compound  system  functional  remark  result
gaseous OsI2⁻  quartet, anion of: osmium diiodide  ωB97X-D3(BJ)  -  E$_{ZPE}$ 0.029 eV
SiHCl$_{3}$* → SiHCl$_{2}$* + Cl* on Ir(111)  -  rev-vdW-DF2  it probably has a faster way to split; the saddle is mainly another motion than the bond's breaking  d(Cl–Si) at the transition state for the bond being cleaved 2.07 Å; magnitude of the imaginary frequency at the transition state in the rigid-slab approximation 154 cm^-1; net Bader charge on the adsorbate in the activated complex 0.00 e; E$_{ZPE}$(TS) − E$_{ZPE}$(IS) -0.01 eV
bcc W(110) / Ti-terminated C49 TiSi2(010) junction  layers bottom-up, 9:5 surface cells, max. strain 1.8%, close-packed directions parallel  LAK + Landauer transport  the same calculation in r2SCAN missed its lab check on sharp joins of pure metals; an idealized interface; may not be converged; a lower structure may exist  AR 11.8 fΩ m²; average reflection probability R for electrons incident from the lower W side 90.5 %; averaged electron reflection probability from the overlying TiSi$_{2}$ side 69.0 %; area-normalised Landauer conductance, G/A 0.06744 ×10¹⁵ S/m²
amorphous In2O3  O atom (bonded to 5 In; to 4 In without the defect; 3.41 Å from the defect) at interstitial H (charge +1; as a hydroxyl; nearest metals In at 2.5 Å, In at 2.6 Å, In at 2.7 Å, In at 2.7 Å and In at 2.7 Å)  HSE06 on r²SCAN geometries  such values missed their lab check; a learned potential made the glass  electric quadrupole coupling constant C_Q of the O-17 nucleus 2.75 MHz
gas-phase dissociative ionization e⁻ + NiF(acac) → Ni(acac)⁺ + F + 2 e⁻  acac: acetylacetonato  PBE0-D3(BJ)//ωB97X-D3(BJ)  not checked against measurements  thermochemical threshold E$_{th}$(0 K) 11.73 eV
a-SiOₓ (x = 1.5, Si$_{44}$O$_{66}$ model)  reaction Si-O + HF → Si-F + H-O of one molecule with one Si-O bond, at one 1.65 Å bond picked for a low product, with the attacked Si bonded to 2 O and 2 Si, and the leaving O to 2 Si at an angle of 153° to the bond  transition-state theory on r²SCAN+rVV10  not checked against measurements; the glass is a bond-switching model; no tunnelling or back reaction  log10 of the attempt frequency in s⁻¹ at 25 °C, including the zero-point energy factor 12.9; log10 rate coefficient (s⁻¹, molecule already at the bond, 400 °C) 5.5; lg r at 400 °C (reaction frequency r per bond in s⁻¹, gas uptake equilibrated at 1 bar) 2.0; log10 of the attempt frequency in s⁻¹ at 400 °C, including the zero-point energy factor 12.2; log10 rate coefficient (s⁻¹, molecule already at the bond, 900 °C) 8.1; lg r at 900 °C (reaction frequency r per bond in s⁻¹, gas uptake equilibrated at 1 bar) 3.5
second transition state in the aqueous oxidation of the Si-Si bond of SiH2(OH)-SiH2BH3⁻ (a cluster model of boron-doped silicon) by H2O2  3 further explicit waters, etchant at 1 mol/L, multistep oxidation; at this point: Si-O forms, Si-Si breaks, O-O breaks and 3 H transfers  ωB97M-V/SMD//B3LYP-D4  -  Si(central)–Si(leaving) Wiberg index 0.76; IAO-derived charge of the silicon center 0.95 e; IAO atomic charge on the departing Si atom 0.33 e
amorphous phase of In-Ga-Zn-O with 1:3:2 cation stoichiometry  In atom (neighbours O at 2.05, 2.07, 2.14, 2.15 and 2.40 Å; nearest metal In at 3.35 Å; 4.3 Å from the defect) at an O vacancy (charge +1; the missing O was bonded to 2 Ga and 1 Zn; nearest metals Ga at 1.7 Å, Ga at 1.8 Å, Zn at 2.0 Å, Ga at 2.7 Å and Zn at 3.4 Å)  DFT (r2SCAN)  a learned potential made the glass; this form is never the stable one in HSE06  local s spin magnetization inside the PAW sphere 0.002 electrons; p-projected spin density integrated over the atomic PAW sphere 0.001 electrons; d spin density integrated over the atom's PAW sphere 0.000 electrons
amorphous phase of In-Ga-Zn-O with 1:1:4 cation stoichiometry  Zn atom (bonded to 4 O; 3.75 Å from the defect) at an O vacancy (charge +2; the missing O was bonded to 1 In and 3 Zn; nearest metals In at 1.6 Å, Zn at 2.5 Å, Zn at 2.5 Å, Zn at 2.7 Å and Ga at 3.0 Å)  HSE06 on r²SCAN geometries  such values missed their lab check; a learned potential made the glass  ⁶⁷Zn NQCC (C_Q) 15.0 MHz
Br-substituted H:Si(100)-(2×1) (1.7 Br/nm² replacing H, originally one H per dimer atom)  recoil ejection of Br from the surface, Br recoil perpendicular to and away from the surface, outermost site, 1 Br–Si surface bond, cell area 1.18 nm², 0 K  DFT (r2SCAN)  -  bromine–silicon bond length to the surface before the kick 2.25 Å; Bader charge on the kicked Br atom before the kick -0.67 e
an adatom of Se on free-standing monolayer 2H-WS2  -  rev-vdW-DF2  such values missed their lab check  (0/-1) thermodynamic transition level above the valence band edge 2.17 eV; (0/-1) thermodynamic transition level below the conduction band edge -0.31 eV; position of the 0/-1 defect transition level relative to E$_{vac}$ -3.76 eV
clean Si-Co-Si trilayer-terminated CoSi$_{2}$(111)  F atom (in F5W; bonded to W; one of 3 alike) of reacted WF6 (split into F5W (on Co and Si) and F (on Si)), at a coverage of 0.91/nm²  RPBE ΔSCF on r²SCAN+rVV10 geometries  not checked against measurements; other products may be lower  F 1s binding energy plus the adsorbate-free surface's work function minus the 1s binding energy of F bonded to W in gaseous WF$_{6}$ -3.17 eV
gaseous NbF5(AsH3)  name: (arsine)pentafluoroniobium  B2GP-PLYP-D3(BJ)//ωB97X-D3(BJ)  not checked against measurements  ionization energy without geometry relaxation 11.53 eV; first adiabatic ionization energy (cation fragmented but still loosely held together) 9.61 eV; electron affinity at the fixed neutral geometry 0.78 eV; adiabatic electron affinity (EA_a) 1.64 eV; E(neutral) − E(anion) at the anion's equilibrium geometry 2.25 eV
reactant complex of the gas-phase oxidative addition Rh(C2H4)Cp + CH3CH2I → Rh(C2H4)(C2H5)CpI  singlet state  ωB97X-D3(BJ)  -  S$_{rel}$ (298 K, 1 bar, separated reactants as zero) -171.9 J/(mol K); net Hirshfeld charge on the first reactant moiety -0.16 e
single gas-phase pair of neutral P and Pd atoms  putative electronic ground state  scalar-relativistic r²SCAN  -  E(HOMO) at a distance of 0.25 Å -7.23 eV; E(HOMO) at a distance of 0.3 Å -6.09 eV; E(HOMO) at a distance of 0.35 Å -6.55 eV; E(HOMO) at a distance of 0.4 Å -6.29 eV; E(HOMO) at a distance of 0.45 Å -6.23 eV; E(HOMO) at a distance of 0.5 Å -6.44 eV
MoOF4 adsorbed on Mo(111)  -  detailed balance with unit sticking on r²SCAN+rVV10//rev-vdW-DF2  the same calculation in rev-vdW-DF2 missed its lab check on binding energies; some starts fell apart, so it may be short-lived  log10(k$_{des}$/s⁻¹) at 200 °C -39.3; log10(k$_{des}$/s⁻¹) at 300 °C -29.4; log10(k$_{des}$/s⁻¹) at 400 °C -22.4
bare (0001)-oriented ruthenium surface  intact adsorbed CO, at a coverage of 0.99/nm²  r²SCAN on r²SCAN+rVV10 geometries  -  work function Φ of the adsorbate/substrate system 5.27 eV
F on O's site in amorphous In-Ga-Zn oxide (In:Ga:Zn = 1:3:6)  at an O site originally bonded to Ga at 1.85 Å, Zn at 1.96 Å, Zn at 2.05 Å, In at 2.63 Å  HSE06 (relaxed in HSE06)  a learned potential made the glass; not checked against measurements; one site in one model  ΔE$_{rxn}$ of O vacancy filling (½F$_{2}$ reference, charge 0 → +1, E$_{F}$ = E$_{C}$, negative when favored) -4.11 eV; ΔE$_{rxn}$ of O vacancy filling (½F$_{2}$ reference, charge +2 → +1, E$_{F}$ = E$_{C}$, negative when favored) -4.14 eV
gaseous GaCl(OH2)  name: aquachlorogallium  ωB97M-V//ωB97X-D3(BJ)  -  Ga 4p character of the excess-electron orbital in the fragmented anion 91 %; RMS orbital radius r$_{rms}$ of the additional electron in the fragmented negative ion 2.5 Å
Cl at the coincidence interface of Mo(110) with Si-terminated 3C-SiC(111)  one solute atom per 0.84 nm², matched at 6:5 surface cells, rotated by 19.5°, SiC strained by 2.3% and 0.2%  DFT-PBEsol  the same calculation in r2SCAN missed its lab check; an idealized interface, with no sites tried inside the SiC; includes a transfer of charge that parted faces wouldn't have  change in ideal work of separation per segregant atom, Rice-Wang thermodynamic model, segregant on the SiC fracture surface (negative if embrittling) -3.87 eV
H$_{2}$PO$_{4}$⁻-assisted reaction SiF$_{3}$-OSi(OH)$_{3}$ + H2O (aq, Si-O cleavage, SiO$_{2}$ cluster model)  associative attack at 1 molar etchant, with 3 more water molecules included explicitly  PBE0-D3(BJ)/SMD//B3LYP-D4  this method missed its lab check  Gibbs free energy of the reactant complex relative to the separated reactants at 25 °C -6.6 kJ/mol; free energy of intermediate 1 (adduct) at 25 °C with respect to the separated reactants -11.4 kJ/mol; second-intermediate free energy referenced to the free reactants (adduct, 25 °C) -28.5 kJ/mol; Int3 adduct free energy vs. free reactants (25 °C) 16.4 kJ/mol; ΔG$_{TS4}$ relative to the sum of the isolated reactants (Si-O scission, T = 25 °C) 20.5 kJ/mol; free energy of the product complex with respect to the isolated reactants at 25 °C -1.4 kJ/mol
wurtzite Al$_{0.67}$Sc$_{0.33}$N(0001) film sandwiched between Si-terminated NiSi$_{2}$(111) electrodes under short-circuit conditions  8 cation planes thick, ordered alloy with zigzag chains of the rarer cation, fluorite-type NiSi2 strained to fit the film, abrupt single-domain model, polarized from bottom to top, with one N moved from the film's outermost layer into the electrode at the top interface, one per 83 Å², neutral cell, planes counted from the interface that the polarization points away from  r²SCAN+rVV10  not checked against measurements  avg. cation Bader charge, cation plane no. 7 2.22 e; avg. cation Bader charge, cation plane no. 8 2.08 e
monoclinic HfO2(010) between TiN(001) electrodes with 3.7 more O per nm²  O atom (bonded to 1 Ti at 1.70 Å and 1 Mg at 1.96 Å with an angle of 127°; bonded to the added Mg; 2.0 Å into the monoclinic HfO2(010) from the electrode's outer plane) at Mg on Hf's site (3.2 Å into the monoclinic HfO2(010) from the electrode's outer plane) in a stack  PBEsol ΔSCF on r²SCAN geometries  atoms' shifts narrowly missed their lab check; one small model of the interface; the oxide's binding energies are probably too high  O 1s CEBE (zero at E$_{F}$, scale calibrated to one measured line) 529.51 eV
H/4H-SiC(0001) (one H on every first-layer Si)  reaction Si-H* + HfCl4 → Si-Cl* + HfHCl3, A = 0.98 nm², P = 10 Pa  transition-state theory on rev-vdW-DF2//r²SCAN+rVV10  this method missed its lab check on sticking probabilities; on the hexagonally stacked one of this polytype's two terraces  Arrhenius activation energy of the surface reaction starting from the adsorbed state at 250 °C 1.56 eV; log10 of the first-order rate constant for reaction of the adsorbed species, in s⁻¹, at 250 °C -3.3; log10 of the reactive uptake coefficient at 250 °C -17.5